Relaxed structures from a DFT study of Cl on Te's site at the Zn core of the 30° Shockley partial in ZnTe (F-43m)

They can include metastable forms and reference structures, such as a clean host or a free molecule. Learned potentials proposed many of the starting structures, and made any amorphous part.

The defect in the perfect supercell (ClTe287Zn288, charge -1), relaxed in r2SCAN:
576
Lattice="22.469 -21.184 0 22.469 21.184 0 0 0 17.2967" pbc="T T T"
Zn 24.962 -17.66 -0.001
Te 24.959 -15.011 0.002
Zn 27.454 -14.131 0.006
Te 19.964 -11.472 0.001
Te 27.444 -11.485 0.01
Zn 22.462 -10.591 0.004
Zn 29.94 -10.604 0.014
Te 29.919 -7.963 0.02
Te 14.974 -7.943 -0.001
Te 22.458 -7.943 0.007
Zn 17.47 -7.06 0.003
Zn 24.957 -7.061 0.01
Zn 32.418 -7.082 0.025
Te 17.472 -4.411 0.004
Te 24.958 -4.414 0.012
Te 32.317 -4.442 0.043
Zn 12.48 -3.531 0
Zn 19.97 -3.529 0.008
Zn 27.462 -3.537 0.008
Te 12.483 -0.883 0.002
Te 19.974 -0.88 0.008
Te 27.469 -0.888 0.01
Zn 7.488 -0.004 -0.002
Zn 14.98 0.002 0.005
Zn 22.474 -0.001 0.009
Te 7.488 2.642 0.002
Te 14.98 2.649 0.007
Te 22.471 2.648 0.007
Te 29.966 2.633 0.003
Zn 9.984 3.525 0.006
Zn 17.477 3.535 0.008
Zn 24.972 3.526 0.005
Te 9.981 6.169 0.009
Te 17.474 6.182 0.008
Te 24.966 6.175 0
Zn 12.479 7.054 0.013
Zn 19.97 7.067 0.004
Zn 27.465 7.054 -0.002
Te 12.471 9.695 0.015
Te 19.968 9.714 -0.002
Zn 14.974 10.567 0.026
Te 14.98 13.205 0.062
Zn 34.793 -3.638 0.18
Zn 38.703 -3.547 2.038
Zn 33.738 -0.063 2.124
Zn 41.186 -0.006 2.141
Zn 18.71 10.621 2.147
Te 26.21 13.235 2.149
Te 18.693 13.272 2.117
Zn 21.194 14.138 2.138
Te 21.153 16.783 2.078
Zn 23.663 17.646 2.122
Zn 21.214 -17.659 2.153
Te 21.214 -15.009 2.159
Te 28.706 -15.011 2.167
Zn 16.221 -14.126 2.158
Zn 23.709 -14.127 2.163
Te 16.221 -11.475 2.16
Te 23.705 -11.479 2.167
Te 31.197 -11.482 2.175
Zn 18.716 -10.592 2.163
Zn 26.202 -10.597 2.172
Te 26.193 -7.95 2.177
Te 33.684 -7.955 2.183
Te 11.23 -7.947 2.157
Te 18.716 -7.943 2.166
Zn 13.726 -7.062 2.161
Zn 21.214 -7.06 2.17
Zn 28.691 -7.07 2.184
Zn 36.181 -7.085 2.206
Te 6.241 -4.42 2.151
Te 13.729 -4.414 2.161
Te 21.215 -4.412 2.171
Te 28.665 -4.423 2.197
Te 36.2 -4.443 2.228
Zn 8.735 -3.534 2.157
Zn 16.226 -3.529 2.166
Zn 23.715 -3.532 2.175
Zn 31.152 -3.54 2.218
Te 1.246 -0.888 2.153
Te 8.738 -0.886 2.16
Te 16.229 -0.881 2.168
Te 23.72 -0.883 2.173
Te 31.214 -0.894 2.172
Te 38.695 -0.892 2.151
Zn 3.741 -0.008 2.156
Zn 11.234 -0.002 2.164
Zn 18.727 0.003 2.17
Zn 26.224 -0.008 2.172
Te 3.743 2.642 2.16
Te 11.235 2.644 2.168
Te 26.218 2.643 2.168
Te 33.714 2.603 2.15
Te 41.188 2.645 2.151
Te 18.725 2.65 2.17
Zn 6.238 3.526 2.164
Zn 13.731 3.529 2.171
Zn 21.224 3.532 2.169
Zn 28.72 3.517 2.163
Zn 36.198 3.522 2.154
Te 13.73 6.174 2.175
Te 21.22 6.18 2.165
Te 28.712 6.169 2.161
Te 36.195 6.174 2.159
Zn 31.211 7.047 2.159
Zn 8.733 7.057 2.171
Zn 16.229 7.056 2.177
Zn 23.718 7.06 2.162
Te 16.226 9.699 2.185
Te 23.715 9.708 2.155
Te 31.205 9.699 2.156
Zn 11.226 10.586 2.177
Zn 26.212 10.587 2.155
Zn 33.699 10.587 2.158
Zn 28.706 14.116 2.153
Te 39.927 -4.409 4.245
Te 22.465 -18.539 4.317
Zn 24.96 -17.657 4.321
Te 17.471 -15.009 4.32
Te 24.961 -15.008 4.325
Zn 19.966 -14.127 4.322
Zn 27.457 -14.124 4.329
Te 12.477 -11.48 4.32
Te 19.964 -11.477 4.325
Te 27.456 -11.477 4.333
Zn 14.972 -10.594 4.322
Zn 22.46 -10.594 4.33
Zn 29.954 -10.592 4.338
Te 14.973 -7.945 4.323
Te 22.458 -7.945 4.333
Te 29.949 -7.947 4.343
Zn 9.981 -7.064 4.318
Zn 17.469 -7.06 4.327
Zn 24.956 -7.063 4.341
Te 9.987 -4.416 4.317
Te 17.472 -4.412 4.329
Te 24.949 -4.415 4.345
Zn 4.977 -3.536 4.303
Zn 12.482 -3.531 4.323
Zn 19.97 -3.528 4.334
Te 4.993 -0.888 4.317
Te 12.484 -0.883 4.326
Te 19.974 -0.879 4.334
Te 27.469 -0.886 4.339
Te 34.955 -0.897 4.328
Te 42.437 -0.886 4.307
Zn 7.488 -0.003 4.322
Zn 14.981 0.001 4.33
Zn 22.475 -0.001 4.335
Zn 29.976 -0.012 4.339
Zn 37.453 -0.015 4.318
Te 7.489 2.644 4.325
Te 14.981 2.648 4.333
Te 22.471 2.648 4.332
Te 29.964 2.638 4.33
Te 37.447 2.639 4.316
Zn 9.985 3.53 4.329
Zn 17.479 3.532 4.335
Zn 24.972 3.526 4.331
Zn 32.47 3.499 4.315
Zn 39.941 3.522 4.316
Te 9.984 6.176 4.333
Te 17.477 6.178 4.339
Te 24.966 6.175 4.325
Te 32.458 6.157 4.318
Zn 12.481 7.062 4.336
Zn 19.97 7.073 4.323
Zn 27.465 7.052 4.323
Zn 34.949 7.053 4.321
Te 12.478 9.706 4.34
Te 19.963 9.721 4.31
Te 27.46 9.702 4.317
Zn 14.976 10.589 4.347
Zn 22.461 10.599 4.312
Zn 29.957 10.582 4.318
Te 22.455 13.246 4.296
Te 29.956 13.232 4.315
Zn 17.47 14.131 4.303
Zn 24.953 14.122 4.305
Te 24.946 16.77 4.282
Zn 19.956 17.645 4.276
Zn 22.461 21.179 4.313
Zn 32.45 -7.063 4.35
Te 32.443 -4.417 4.359
Zn 27.446 -3.534 4.363
Zn 34.947 -3.545 4.378
Te 14.976 13.23 4.361
Zn 38.696 -3.536 6.426
Te 21.227 16.771 6.434
Zn 21.217 -17.657 6.48
Te 21.217 -15.006 6.484
Te 28.709 -15.006 6.49
Zn 16.223 -14.127 6.482
Zn 23.713 -14.123 6.487
Te 16.221 -11.476 6.484
Te 23.713 -11.475 6.49
Te 31.204 -11.474 6.5
Zn 18.717 -10.593 6.487
Zn 26.21 -10.59 6.496
Zn 33.703 -10.586 6.504
Te 11.229 -7.945 6.48
Te 18.716 -7.944 6.489
Te 26.21 -7.943 6.5
Te 33.701 -7.943 6.511
Zn 13.724 -7.061 6.484
Zn 21.212 -7.06 6.494
Zn 28.712 -7.061 6.511
Zn 36.2 -7.06 6.524
Te 6.241 -4.418 6.463
Te 13.728 -4.412 6.486
Te 21.214 -4.411 6.498
Te 28.712 -4.414 6.514
Te 36.2 -4.416 6.53
Zn 8.735 -3.533 6.476
Zn 16.224 -3.528 6.49
Zn 23.713 -3.53 6.509
Zn 31.222 -3.543 6.541
Te 1.249 -0.884 6.473
Te 8.74 -0.885 6.483
Te 16.229 -0.88 6.492
Te 23.722 -0.881 6.499
Te 31.215 -0.892 6.506
Te 38.698 -0.886 6.483
Zn 3.743 -0.002 6.479
Zn 11.236 0.001 6.487
Zn 18.726 0.005 6.496
Zn 26.227 -0.005 6.504
Zn 33.717 -0.017 6.501
Zn 41.192 -0.008 6.474
Te 3.745 2.647 6.482
Te 11.236 2.648 6.491
Te 26.219 2.645 6.494
Te 33.708 2.636 6.489
Te 41.192 2.645 6.479
Te 18.725 2.653 6.499
Zn 6.241 3.531 6.487
Zn 13.732 3.535 6.494
Zn 21.223 3.536 6.492
Zn 28.722 3.518 6.497
Zn 36.206 3.516 6.484
Te 13.73 6.18 6.498
Te 21.218 6.184 6.487
Te 28.712 6.169 6.486
Te 36.198 6.171 6.482
Zn 31.212 7.044 6.481
Zn 8.737 7.065 6.495
Zn 16.227 7.066 6.501
Zn 23.717 7.062 6.485
Te 16.226 9.709 6.508
Te 23.711 9.711 6.476
Te 31.205 9.697 6.479
Zn 18.721 10.597 6.48
Zn 26.209 10.589 6.477
Zn 33.697 10.59 6.479
Te 18.72 13.241 6.466
Te 26.207 13.237 6.468
Zn 21.215 14.124 6.466
Zn 28.704 14.117 6.474
Zn 23.719 17.651 6.455
Te 22.472 -18.535 8.641
Zn 24.966 -17.652 8.645
Te 17.474 -15.006 8.643
Te 24.966 -15.003 8.649
Zn 19.968 -14.123 8.646
Te 12.477 -11.472 8.641
Te 19.967 -11.473 8.648
Zn 14.973 -10.59 8.643
Te 14.973 -7.941 8.646
Zn 9.98 -7.063 8.642
Zn 17.469 -7.058 8.65
Te 9.982 -4.414 8.641
Te 39.981 -4.416 8.563
Zn 5.006 -3.532 8.628
Zn 12.478 -3.53 8.647
Te 5.001 -0.883 8.638
Te 12.484 -0.882 8.65
Te 42.446 -0.88 8.637
Zn 0 -0.001 8.638
Zn 7.493 0.002 8.644
Te 7.494 2.65 8.648
Te 37.452 2.639 8.645
Zn 39.943 3.526 8.645
Te 24.965 6.179 8.648
Te 32.457 6.167 8.647
Zn 27.465 7.056 8.648
Zn 34.947 7.063 8.639
Te 19.968 9.711 8.645
Te 27.458 9.706 8.641
Zn 22.465 10.594 8.64
Zn 29.957 10.584 8.641
Te 22.465 13.239 8.63
Te 29.954 13.234 8.638
Zn 17.475 14.127 8.633
Zn 24.961 14.12 8.632
Te 24.986 16.768 8.61
Zn 19.995 17.656 8.602
Zn 27.462 -14.118 8.653
Te 27.461 -11.472 8.657
Zn 22.464 -10.59 8.651
Zn 29.96 -10.582 8.663
Te 22.462 -7.942 8.654
Te 29.963 -7.939 8.67
Zn 24.961 -7.058 8.66
Zn 32.469 -7.049 8.684
Te 17.47 -4.41 8.653
Te 24.97 -4.411 8.665
Te 32.463 -4.409 8.705
Zn 19.967 -3.527 8.658
Zn 27.479 -3.537 8.685
Zn 34.973 -3.541 8.727
Te 19.974 -0.879 8.658
Te 27.474 -0.887 8.665
Te 34.965 -0.89 8.662
Zn 14.98 0.003 8.654
Zn 22.474 0.003 8.659
Zn 29.986 -0.022 8.686
Zn 37.467 -0.021 8.673
Te 29.967 2.633 8.658
Te 14.981 2.651 8.656
Te 22.471 2.652 8.655
Zn 9.989 3.536 8.652
Zn 17.476 3.542 8.661
Zn 24.972 3.529 8.656
Zn 32.467 3.512 8.661
Te 9.987 6.182 8.656
Te 17.471 6.19 8.668
Zn 12.482 7.073 8.66
Zn 19.971 7.066 8.651
Te 12.481 9.717 8.668
Zn 14.978 10.607 8.67
Te 14.977 13.248 8.689
Zn 38.738 -3.586 10.735
Te 21.277 16.772 10.745
Zn 21.221 -17.653 10.804
Te 21.22 -15.002 10.807
Te 28.714 -15.002 10.814
Zn 16.224 -14.116 10.802
Zn 23.715 -14.121 10.81
Te 16.223 -11.467 10.805
Te 23.712 -11.472 10.813
Te 31.209 -11.469 10.823
Zn 18.719 -10.587 10.808
Zn 26.209 -10.589 10.817
Zn 33.703 -10.563 10.829
Te 11.229 -7.945 10.805
Te 18.718 -7.938 10.811
Te 26.206 -7.943 10.819
Zn 13.725 -7.061 10.808
Zn 21.215 -7.057 10.815
Zn 28.704 -7.055 10.831
Te 6.241 -4.416 10.8
Te 13.726 -4.412 10.81
Te 21.216 -4.409 10.817
Te 28.732 -4.414 10.839
Zn 8.736 -3.531 10.805
Zn 16.223 -3.528 10.814
Zn 23.716 -3.529 10.821
Te 1.265 -0.879 10.794
Te 8.74 -0.883 10.807
Te 16.228 -0.88 10.816
Te 23.722 -0.88 10.82
Te 31.232 -0.916 10.836
Te 38.701 -0.901 10.832
Zn 3.754 0.003 10.801
Zn 11.235 0.002 10.812
Zn 18.726 0.004 10.819
Zn 26.227 -0.006 10.826
Zn 41.182 -0.011 10.807
Te 11.237 2.649 10.814
Te 26.219 2.645 10.817
Te 33.715 2.624 10.817
Te 41.199 2.647 10.802
Te 3.753 2.652 10.805
Te 18.725 2.652 10.82
Zn 6.246 3.535 10.81
Zn 13.733 3.537 10.818
Zn 21.224 3.535 10.818
Zn 28.722 3.52 10.818
Zn 36.196 3.542 10.795
Te 13.731 6.183 10.82
Te 21.22 6.182 10.815
Te 28.712 6.172 10.81
Te 36.196 6.192 10.799
Zn 31.211 7.049 10.81
Zn 8.741 7.071 10.819
Zn 16.221 7.089 10.831
Zn 23.718 7.062 10.811
Te 16.213 9.739 10.847
Te 23.714 9.71 10.805
Te 31.205 9.702 10.805
Zn 18.718 10.601 10.807
Zn 26.211 10.59 10.804
Zn 33.699 10.59 10.805
Te 18.716 13.241 10.801
Te 26.21 13.239 10.798
Zn 21.212 14.127 10.794
Zn 28.706 14.119 10.8
Zn 23.756 17.655 10.773
Te 33.703 -7.927 10.85
Zn 36.197 -7.011 10.851
Te 36.233 -4.391 10.883
Zn 33.74 -0.045 10.857
Zn 31.273 -3.593 10.961
Te 40.082 -4.409 12.861
Zn 20.062 17.66 12.912
Te 22.481 -18.525 12.965
Zn 24.972 -17.649 12.967
Te 17.481 -14.979 12.964
Te 24.966 -15.001 12.972
Zn 19.977 -14.108 12.967
Zn 27.461 -14.119 12.975
Te 12.478 -11.474 12.967
Te 19.97 -11.462 12.971
Te 27.456 -11.474 12.979
Zn 14.974 -10.591 12.969
Zn 22.467 -10.585 12.974
Zn 29.953 -10.583 12.981
Te 14.973 -7.942 12.97
Te 22.462 -7.938 12.977
Te 29.948 -7.944 12.986
Zn 9.981 -7.063 12.967
Zn 17.47 -7.059 12.974
Zn 24.961 -7.058 12.981
Zn 32.414 -6.948 12.981
Te 9.984 -4.414 12.968
Te 17.472 -4.41 12.976
Te 24.959 -4.411 12.982
Te 32.654 -4.367 13.024
Zn 4.991 -3.533 12.964
Zn 12.479 -3.53 12.972
Zn 19.97 -3.528 12.979
Zn 27.464 -3.541 12.985
Te 4.997 -0.884 12.966
Te 12.483 -0.882 12.974
Te 19.974 -0.88 12.981
Te 27.475 -0.888 12.984
Te 35.01 -0.932 12.996
Te 42.47 -0.87 12.957
Zn 0.012 0.008 12.954
Zn 7.491 0 12.97
Zn 14.98 0.003 12.978
Zn 22.474 0 12.982
Zn 29.989 -0.019 12.986
Zn 37.443 0.078 12.994
Te 7.493 2.647 12.973
Te 22.471 2.649 12.98
Te 29.968 2.637 12.978
Te 14.98 2.65 12.98
Te 37.463 2.713 12.953
Zn 9.989 3.534 12.976
Zn 17.477 3.537 12.981
Zn 24.972 3.528 12.979
Zn 32.471 3.507 12.978
Zn 39.961 3.558 12.958
Te 9.989 6.179 12.98
Te 17.475 6.185 12.983
Te 24.966 6.177 12.973
Te 32.459 6.164 12.971
Zn 12.486 7.073 12.982
Zn 19.972 7.07 12.977
Zn 27.465 7.056 12.972
Zn 34.95 7.058 12.968
Te 12.482 9.717 12.988
Te 19.967 9.716 12.973
Te 27.46 9.705 12.966
Zn 22.463 10.597 12.967
Zn 29.957 10.586 12.967
Zn 14.963 10.666 13.011
Te 22.464 13.243 12.958
Te 29.955 13.236 12.964
Zn 24.959 14.124 12.96
Zn 17.483 14.158 12.971
Te 24.966 16.772 12.959
Te 14.95 13.325 13.058
Zn 36.366 -3.305 13.419
Zn 38.398 -3.356 14.663
Zn 31.227 -3.587 15.043
Zn 21.248 -17.62 15.128
Te 21.231 -14.978 15.132
Te 28.697 -15.02 15.139
Zn 16.224 -14.121 15.13
Zn 23.726 -14.109 15.135
Te 16.222 -11.47 15.132
Te 23.714 -11.465 15.138
Te 31.169 -11.51 15.147
Zn 18.718 -10.589 15.135
Zn 26.21 -10.588 15.141
Te 33.584 -8.022 15.143
Te 11.23 -7.946 15.13
Te 18.717 -7.94 15.137
Te 26.2 -7.944 15.145
Zn 13.726 -7.061 15.133
Zn 21.215 -7.059 15.14
Zn 28.699 -7.06 15.141
Te 6.24 -4.417 15.127
Te 13.729 -4.413 15.134
Te 21.216 -4.411 15.142
Te 28.702 -4.418 15.147
Zn 8.735 -3.533 15.13
Zn 16.225 -3.529 15.138
Zn 23.715 -3.531 15.145
Te 1.251 -0.883 15.123
Te 8.739 -0.885 15.133
Te 16.228 -0.881 15.14
Te 23.721 -0.882 15.144
Te 31.225 -0.913 15.143
Te 38.786 -0.743 15.119
Zn 3.743 -0.006 15.128
Zn 11.234 0 15.136
Zn 18.726 0.003 15.143
Zn 26.226 -0.008 15.141
Zn 33.737 -0.048 15.111
Zn 41.259 0.074 15.124
Te 3.743 2.642 15.132
Te 11.235 2.647 15.139
Te 26.219 2.643 15.14
Te 33.716 2.617 15.139
Te 18.725 2.651 15.143
Te 41.228 2.712 15.122
Zn 6.236 3.52 15.135
Zn 13.731 3.534 15.142
Zn 21.224 3.533 15.141
Zn 28.721 3.519 15.138
Zn 36.2 3.53 15.127
Te 13.729 6.179 15.144
Te 21.22 6.181 15.139
Te 28.712 6.171 15.134
Te 36.197 6.183 15.132
Zn 8.723 7.037 15.142
Zn 31.211 7.048 15.132
Zn 16.224 7.072 15.142
Zn 23.718 7.062 15.135
Te 16.221 9.718 15.148
Te 23.714 9.71 15.129
Te 31.206 9.7 15.129
Zn 11.192 10.54 15.148
Zn 18.718 10.606 15.137
Zn 26.211 10.589 15.128
Zn 33.7 10.589 15.13
Te 18.717 13.249 15.131
Te 26.209 13.238 15.123
Zn 21.21 14.132 15.118
Zn 28.706 14.118 15.126
Te 21.219 16.776 15.117
Zn 23.71 17.652 15.126
Zn 36.066 -7.237 15.269
Cl 35.617 -4.93 15.65
Te 39.743 -4.34 17.043
Zn 19.808 17.64 17.206
Te 22.469 -18.541 17.29
Te 17.47 -15.003 17.293
Zn 19.966 -14.121 17.295
Te 12.478 -11.476 17.293
Zn 14.974 -10.592 17.295
Zn 9.982 -7.064 17.292
Te 9.985 -4.416 17.292
Zn 4.988 -3.535 17.289
Te 34.989 -0.989 17.262
Te 4.993 -0.887 17.291
Te 42.443 -0.886 17.281
Zn 29.978 -0.023 17.29
Zn 37.473 -0.015 17.271
Te 37.441 2.644 17.291
Zn 32.468 3.508 17.291
Zn 39.938 3.527 17.285
Te 32.457 6.163 17.294
Zn 34.949 7.058 17.294
Te 27.461 9.704 17.29
Zn 22.465 10.597 17.29
Zn 29.958 10.584 17.291
Te 22.461 13.242 17.282
Te 29.956 13.233 17.288
Zn 24.956 14.119 17.284
Zn 17.442 14.22 17.252
Te 24.963 16.767 17.283
Zn 22.465 21.172 17.288
